DFT results

Task: estimate the DFT-HSE06 result for rhodium incorporated on the indium sublattice (RhIn) in bixbyite In2O3 (charge +1, spin 1/2, on the In site with 6 O at a mean 2.18 Å, about Ci symmetry, nucleus: In with 6 O at 2.13 to 2.27 Å, 3.34 Å from the atom with the most spin, mean of 2 alike).
Answer: quadrupolar coupling constant CQ of ¹¹⁵In 157 MHz, EFG asymmetry parameter η 0.61, atomic spin population (Voronoi partitioning) -0.001 electrons and s-orbital spin population in the atom's PAW sphere -0.001 electrons

Task: estimate the r²SCAN on HSE06 geometries result for a complex of indium incorporated on the gallium sublattice and the nitrogen vacancy (InGa–VN) in α-GaN (charge 0, spin 1/2, about Cs symmetry, nucleus: In with 3 N at 2.15 to 2.20 Å, part of the defect, 2.86 Å from the atom with the most spin).
Answer: quadrupolar coupling constant CQ of ¹¹⁵In -39.7 MHz and atomic spin population (Voronoi partitioning) 0.070 electrons